DFT (LDA) gives delta-tantalum nitride (remark: without LO-TO splitting) a top zone-centre optical mode of 415 cm⁻¹.